Computed values

compound & system & functional & remark & estimated residual outward kinetic energy of F after escape, for a recoil energy of 6.078 eV [eV] & estimated residual outward kinetic energy of F after escape, for a recoil energy of 6.536 eV [eV] & estimated residual outward kinetic energy of F after escape, for a recoil energy of 8.305 eV [eV] \\
\hline
rearranged form of fluorinated β-Ga2O3(010), with terminal F and bridging F & recoil ejection of F from the surface, θ = 25° from the outward normal, φ random over open azimuths, highest atom F bound to the surface by 1 F-Ga bond, 1.37 nm² cell, T = 0 K & r2SCAN molecular dynamics & not checked against measurements & 0.14 & 0.50 & 1.95 \\